Relaxed structures from a DFT study of these cases:
- an O vacancy with added 2 F near the interface of SiO2 on Si(001) (model 2)
- an O vacancy near the interface of SiO2 on Si(001) (model 2)

They can include metastable forms and reference structures, such as a clean host or a free molecule. Learned potentials proposed many of the starting structures, and made any amorphous part.

A periodic cell (F2H6O83Si167), relaxed in r2SCAN:
258
Lattice="12.1738 0 0 0 12.1738 0 0.0833 -0.0539 29.9199" pbc="T T T"
H 12.111 8.178 0.06
Si 9.067 6.976 0.263
Si 7.012 10.753 0.553
Si 4.089 5.258 0.679
O 7.841 7.949 0.705
Si 0.928 0.411 0.823
O 8.6 5.593 0.96
Si 10.048 3.017 1.095
O 3.854 6.811 1.066
Si 11.169 7.768 1.117
H 3.498 1.238 1.159
Si 4.883 1.767 1.243
Si 0.011 4.107 1.221
O 2.04 11.428 1.154
Si 10.904 11.643 1.266
O 2.981 9.108 1.897
Si 7.302 8.863 1.972
Si 6.137 0.064 2.221
Si 1.125 2.344 2.296
Si 8.729 4.594 2.251
Si 4.724 3.771 2.381
Si 3.535 7.658 2.424
Si 9.916 1.155 2.483
Si 12.053 6.072 2.476
Si 10.996 9.666 2.484
Si 2.51 10.572 2.465
Si 6.731 4.277 3.543
Si 5.581 8.006 3.521
Si 7.925 0.668 3.638
Si 9.031 9.199 3.635
Si 4.351 11.501 3.624
Si 2.946 3.01 3.686
Si 1.795 6.679 3.712
Si 10.273 5.462 3.833
Si 0.638 10.231 3.841
Si 11.643 1.818 3.875
Si 6.128 6.13 4.903
Si 3.676 1.169 4.979
Si 7.307 2.482 4.995
Si 4.936 9.72 5.025
Si 8.492 11.005 5.025
Si 2.39 4.842 5.058
Si 9.638 7.356 5.051
Si 0.05 12.116 5.133
Si 10.974 3.658 5.163
Si 1.224 8.434 5.174
Si 4.292 5.479 6.311
Si 1.897 0.568 6.421
Si 5.487 1.832 6.353
Si 9.113 3.037 6.427
Si 7.857 6.706 6.407
Si 11.503 7.89 6.434
Si 3.105 9.095 6.409
Si 6.706 10.364 6.408
Si 10.338 11.547 6.406
Si 0.618 4.273 6.491
Si 6.099 0.015 7.74
Si 4.887 3.661 7.718
Si 3.684 7.271 7.746
Si 9.744 1.199 7.763
Si 1.256 2.402 7.773
Si 8.505 4.876 7.764
Si 12.145 6.093 7.818
Si 7.284 8.534 7.768
Si 10.944 9.732 7.778
Si 2.488 10.923 7.774
Si 7.928 0.585 9.108
Si 11.592 1.779 9.117
Si 3.074 3.038 9.115
Si 6.695 4.25 9.124
Si 1.837 6.715 9.119
Si 5.471 7.915 9.128
Si 9.118 9.119 9.119
Si 0.629 10.332 9.11
Si 4.298 11.571 9.12
Si 10.324 5.462 9.153
Si 3.676 1.204 10.489
Si 7.299 2.391 10.462
Si 10.954 3.601 10.459
Si 2.449 4.876 10.452
Si 6.111 6.101 10.472
Si 9.735 7.318 10.486
Si 1.235 8.536 10.502
Si 4.877 9.752 10.484
Si 8.541 10.945 10.481
Si 0.034 12.133 10.504
Si 9.13 2.959 11.807
Si 0.611 4.249 11.783
Si 4.282 5.486 11.804
Si 7.923 6.729 11.849
Si 11.555 7.936 11.846
Si 6.712 10.356 11.822
Si 1.87 0.564 11.87
Si 5.496 1.789 11.859
Si 3.053 9.184 11.863
Si 10.38 11.498 11.86
Si 1.26 2.44 13.132
Si 8.518 4.823 13.085
Si 12.137 6.07 13.123
Si 3.702 7.333 13.135
Si 9.732 1.131 13.194
Si 4.913 3.662 13.157
Si 7.368 8.601 13.214
Si 6.052 12.111 13.234
Si 10.992 9.716 13.314
Si 2.443 10.943 13.344
Si 11.613 1.792 14.444
Si 1.816 6.732 14.372
Si 3.097 3.04 14.482
Si 6.749 4.266 14.507
Si 10.289 5.425 14.459
Si 5.533 7.96 14.501
Si 7.891 0.49 14.559
Si 9.154 9.16 14.703
Si 4.298 11.489 14.725
Si 0.609 10.337 14.758
Si 2.557 4.976 15.687
Si 7.412 2.415 15.784
Si 10.987 3.599 15.773
Si 6.373 6.201 15.797
Si 3.714 1.278 15.916
Si 9.422 7.106 15.868
Si 12.153 0.133 16.005
Si 1.175 8.341 15.965
Si 4.873 9.566 16.111
Si 8.506 10.985 16.148
O 7.885 6.648 16.425
Si 0.624 4.474 16.957
Si 4.247 6.045 17.004
Si 9.327 2.612 17.134
Si 11.511 7.277 17.126
Si 10.104 0.289 17.248
Si 5.605 1.989 17.166
Si 1.849 0.863 17.271
Si 3.22 8.221 17.293
Si 6.762 9.968 17.529
O 12.147 5.844 17.612
O 5.423 3.371 18.011
H 2.218 11.94 18.204
O 6.006 0.862 18.257
Si 1.591 2.942 18.407
O 8.973 3.423 18.541
O 11.37 8.093 18.516
Si 4.357 4.41 18.648
O 3.001 3.565 18.94
O 2.989 8.5 18.902
Si 6.033 11.613 19.009
O 9.948 10.171 19.186
Si 7.31 8.404 19.329
O 8.863 7.854 19.39
Si 10.507 11.675 19.405
O 6.278 7.139 19.468
Si 10.274 8.643 19.544
O 4.554 11.354 19.633
F 0.763 2.718 19.749
O 12.084 11.729 19.831
Si 8.917 3.222 20.149
O 4.934 4.934 20.065
O 7.101 11.707 20.228
O 7.939 1.988 20.501
Si 2.949 8.305 20.514
O 10.446 2.893 20.579
Si 5.422 6.367 20.631
H 7.1 9.211 20.553
O 9.674 0.069 20.68
O 2.349 0.026 20.811
Si 8.136 0.473 21.03
O 8.339 4.491 20.987
O 4.104 7.254 20.987
O 1.461 7.868 20.983
O 10.991 8.618 20.98
Si 3.67 11.259 20.98
O 3.247 9.723 21.214
Si 0.768 12.114 21.162
O 0.204 1.311 21.785
O 11.716 6.332 21.848
Si 12.204 7.871 21.75
Si 11.269 2.46 21.897
O 6.381 6.011 21.897
O 4.569 11.704 22.239
Si 7.393 4.79 22.288
O 0.634 10.946 22.25
H 7.896 0.332 22.465
O 11.943 3.762 22.536
O 6.588 3.439 22.701
F 10.15 1.879 22.862
Si 11.928 5.283 23.048
O 0.099 8.626 23.197
Si 12.21 10.215 23.546
O 8.278 5.198 23.587
O 5.01 1.583 23.732
O 1.166 5.689 23.699
Si 4.611 0.026 23.772
O 10.713 10.794 23.796
Si 6.152 2.663 24.056
O 10.798 5.487 24.172
O 3.145 11.964 24.421
O 5.702 11.409 24.649
Si 9.414 4.888 24.71
O 7.407 1.903 24.755
O 0.965 10.527 24.843
O 8.209 10.708 24.783
O 9.598 3.302 24.963
O 3.281 5.249 25.005
O 5.685 6.355 24.993
O 6.352 8.897 24.986
Si 9.736 11.15 25.042
O 5.523 3.751 25.065
Si 1.69 5.385 25.184
O 9.697 0.585 25.306
Si 6.74 10.42 25.368
Si 8.855 1.966 25.487
Si 4.787 5.104 25.501
Si 2.382 11.008 25.472
O 1.033 3.96 25.627
Si 6.036 7.632 25.922
O 3.303 9.733 25.85
O 9.124 5.63 26.109
O 1.292 6.616 26.17
O 10.301 10.2 26.222
O 2.934 2.419 26.622
O 0.459 1.55 26.823
Si 1.4 2.895 26.796
O 7.3 7.333 26.883
O 4.775 7.899 26.891
O 2.144 11.751 26.885
O 6.679 10.563 26.999
O 8.638 2.202 27.071
O 4.746 5.14 27.119
H 3.652 2.67 27.213
Si 3.691 9.021 27.261
Si 8.236 6.11 27.358
O 11.984 8.487 27.469
Si 1.072 7.432 27.559
Si 11.114 9.871 27.567
Si 0.898 0.221 27.677
O 7.315 4.85 27.819
O 2.379 8.336 27.907
O 12.007 11.195 27.861
O 5.468 2.919 28.104
O 1.132 3.683 28.166
Si 5.78 4.515 28.177
O 5.483 0.298 28.288
O 4.404 10.056 28.297
Si 5.817 10.872 28.365
O 9.283 0.15 28.519
Si 8.837 1.707 28.575
O 9.158 6.642 28.577
O 0.911 6.281 28.708
O 9.994 9.781 28.762
Si 5.851 1.669 29.077
O 1.269 0.737 29.172
Si 1.296 4.798 29.299
O 7.441 1.776 29.385
O 9.849 2.657 29.407
O 5.474 5.135 29.628
Si 9.385 11.083 29.595
O 2.865 4.736 29.76

A periodic cell (F2H6O83Si167), relaxed in HSE06:
258
Lattice="12.1738 0 0 0 12.1738 0 0.0833 -0.0539 29.9199" pbc="T T T"
H 12.087 8.154 0.076
Si 9.045 6.957 0.278
Si 7.016 10.74 0.564
Si 4.087 5.252 0.696
O 7.824 7.926 0.731
Si 0.926 0.398 0.84
O 8.596 5.574 0.98
Si 10.041 3.006 1.119
O 3.879 6.802 1.095
Si 11.147 7.751 1.134
H 3.5 1.221 1.208
Si 12.172 4.097 1.245
O 2.041 11.424 1.178
Si 4.887 1.75 1.266
Si 10.907 11.63 1.29
O 2.982 9.098 1.914
Si 7.298 8.853 1.989
Si 6.145 0.048 2.234
Si 1.123 2.335 2.305
Si 8.73 4.583 2.273
Si 4.73 3.76 2.391
Si 3.538 7.652 2.442
Si 9.919 1.142 2.502
Si 12.043 6.063 2.494
Si 10.993 9.65 2.5
Si 2.512 10.56 2.48
Si 5.581 8.004 3.538
Si 6.731 4.266 3.557
Si 9.028 9.191 3.647
Si 4.355 11.49 3.632
Si 7.928 0.656 3.651
Si 2.948 3 3.688
Si 1.792 6.67 3.719
Si 11.646 1.81 3.885
Si 10.27 5.453 3.851
Si 0.637 10.217 3.851
Si 6.129 6.123 4.909
Si 3.678 1.16 4.979
Si 7.307 2.472 5.002
Si 4.938 9.714 5.037
Si 8.493 10.996 5.034
Si 2.39 4.831 5.059
Si 9.636 7.349 5.059
Si 0.05 12.105 5.137
Si 10.976 3.648 5.171
Si 1.224 8.422 5.181
Si 4.292 5.47 6.309
Si 1.899 0.558 6.419
Si 5.487 1.823 6.353
Si 9.114 3.026 6.429
Si 7.856 6.697 6.412
Si 11.503 7.88 6.437
Si 3.105 9.086 6.412
Si 6.708 10.356 6.414
Si 10.341 11.536 6.408
Si 0.621 4.264 6.492
Si 6.1 0.008 7.738
Si 4.887 3.653 7.713
Si 3.685 7.261 7.742
Si 9.746 1.188 7.76
Si 1.259 2.392 7.768
Si 8.506 4.866 7.762
Si 12.146 6.083 7.816
Si 7.284 8.525 7.767
Si 10.945 9.722 7.777
Si 2.489 10.914 7.771
Si 7.93 0.576 9.101
Si 11.595 1.769 9.108
Si 3.077 3.029 9.108
Si 6.695 4.24 9.116
Si 10.324 5.452 9.146
Si 1.839 6.707 9.111
Si 5.471 7.907 9.121
Si 9.118 9.109 9.113
Si 0.63 10.324 9.104
Si 4.299 11.564 9.112
Si 7.3 2.38 10.449
Si 10.955 3.59 10.447
Si 2.452 4.867 10.44
Si 3.679 1.195 10.479
Si 6.112 6.092 10.46
Si 9.735 7.308 10.476
Si 1.236 8.527 10.491
Si 4.879 9.746 10.471
Si 8.543 10.937 10.469
Si 0.035 12.124 10.493
Si 5.499 1.779 11.844
Si 9.131 2.946 11.789
Si 0.612 4.241 11.764
Si 4.286 5.477 11.79
Si 7.922 6.72 11.835
Si 11.556 7.928 11.831
Si 3.056 9.179 11.843
Si 6.713 10.351 11.806
Si 10.381 11.489 11.845
Si 1.872 0.555 11.854
Si 1.26 2.433 13.108
Si 4.92 3.652 13.136
Si 8.516 4.809 13.061
Si 12.137 6.06 13.101
Si 3.706 7.33 13.111
Si 9.731 1.12 13.176
Si 7.368 8.596 13.192
Si 6.055 12.103 13.22
Si 10.995 9.709 13.295
Si 2.445 10.934 13.323
Si 1.819 6.732 14.338
Si 11.613 1.783 14.415
Si 10.288 5.409 14.429
Si 7.894 0.482 14.544
Si 3.099 3.032 14.451
Si 6.756 4.249 14.488
Si 5.535 7.954 14.477
Si 9.153 9.154 14.674
Si 0.615 10.329 14.733
Si 4.298 11.476 14.703
Si 2.567 4.978 15.64
Si 10.985 3.585 15.743
Si 7.419 2.404 15.777
Si 6.38 6.194 15.762
Si 9.422 7.096 15.826
Si 3.714 1.27 15.883
Si 1.176 8.331 15.936
Si 12.162 0.127 15.971
Si 4.874 9.556 16.089
Si 8.509 10.973 16.123
O 7.889 6.642 16.385
Si 0.632 4.478 16.894
Si 4.253 6.039 16.96
Si 5.597 1.977 17.14
Si 9.341 2.593 17.122
Si 11.505 7.267 17.084
Si 10.118 0.27 17.211
Si 1.85 0.873 17.238
Si 3.22 8.206 17.261
Si 6.76 9.966 17.506
O 12.142 5.834 17.554
O 5.406 3.365 17.967
O 5.977 0.855 18.238
H 2.217 11.964 18.184
Si 1.587 2.962 18.352
O 9.008 3.382 18.544
O 11.353 8.066 18.478
Si 4.352 4.409 18.61
O 2.989 3.578 18.903
O 2.984 8.46 18.872
Si 6.034 11.609 18.99
O 9.978 10.158 19.156
Si 7.305 8.41 19.315
O 8.854 7.861 19.37
Si 10.529 11.662 19.369
O 6.274 7.147 19.467
Si 10.276 8.627 19.515
O 4.57 11.332 19.634
F 0.718 2.773 19.668
O 12.098 11.727 19.808
O 4.935 4.931 20.021
Si 8.924 3.211 20.154
O 7.113 11.706 20.194
O 7.949 1.978 20.507
Si 2.943 8.277 20.484
H 7.1 9.227 20.531
O 9.686 0.065 20.627
O 10.441 2.907 20.625
Si 5.417 6.354 20.61
O 2.362 -0.009 20.791
O 10.992 8.587 20.947
Si 8.154 0.456 21.002
O 8.323 4.478 20.975
O 4.093 7.227 20.965
O 1.457 7.848 20.959
Si 3.677 11.226 20.97
Si 0.782 12.117 21.136
O 3.247 9.692 21.18
O 0.268 1.348 21.718
Si 12.206 7.862 21.732
Si 11.314 2.465 21.901
O 6.363 5.984 21.88
O 11.72 6.327 21.862
O 0.603 10.984 22.249
O 4.556 11.657 22.244
Si 7.382 4.775 22.278
H 7.935 0.29 22.436
O 11.981 3.766 22.542
O 6.59 3.422 22.703
F 10.258 1.832 22.895
Si 11.925 5.282 23.062
O 0.102 8.642 23.161
Si 12.206 10.222 23.535
O 8.262 5.192 23.577
O 5.016 1.551 23.707
O 1.143 5.702 23.738
Si 4.616 -0.004 23.769
O 10.708 10.777 23.815
Si 6.135 2.647 24.051
O 10.773 5.461 24.165
O 3.161 11.947 24.438
O 5.713 11.386 24.64
Si 9.388 4.875 24.706
O 7.377 1.901 24.782
O 0.975 10.518 24.821
O 8.209 10.666 24.802
O 9.559 3.288 24.956
O 5.474 3.734 25.036
O 3.255 5.249 25.028
O 5.66 6.34 24.996
O 6.34 8.876 25.001
Si 9.727 11.132 25.055
Si 1.668 5.386 25.216
O 9.661 0.567 25.306
Si 6.734 10.396 25.377
Si 8.833 1.953 25.498
Si 4.764 5.089 25.499
Si 2.376 11.001 25.477
O 1.016 3.962 25.661
Si 6.015 7.61 25.93
O 3.284 9.728 25.88
O 9.1 5.612 26.11
O 1.272 6.613 26.203
O 10.303 10.201 26.242
O 2.905 2.401 26.648
Si 1.381 2.894 26.826
O 0.435 1.556 26.864
O 7.276 7.302 26.888
O 4.755 7.883 26.894
O 2.115 11.756 26.876
O 6.662 10.553 27.005
O 8.651 2.187 27.084
O 4.743 5.111 27.114
H 3.632 2.661 27.219
Si 3.681 9.007 27.279
Si 8.217 6.086 27.365
O 11.981 8.49 27.498
Si 1.061 7.43 27.588
Si 11.109 9.871 27.588
Si 0.887 0.219 27.695
O 7.299 4.826 27.826
O 2.374 8.323 27.931
O 12 11.193 27.884
O 5.445 2.898 28.122
O 1.135 3.686 28.195
Si 5.766 4.492 28.181
O 5.467 0.276 28.312
O 4.409 10.029 28.317
Si 5.813 10.855 28.378
O 9.284 0.15 28.555
Si 8.83 1.7 28.593
O 9.126 6.62 28.592
O 0.897 6.281 28.736
O 9.991 9.783 28.78
Si 5.836 1.649 29.089
O 1.268 0.717 29.191
Si 1.282 4.801 29.328
O 7.424 1.76 29.382
O 9.824 2.655 29.435
O 5.452 5.117 29.625
Si 9.386 11.079 29.619
O 2.842 4.748 29.809
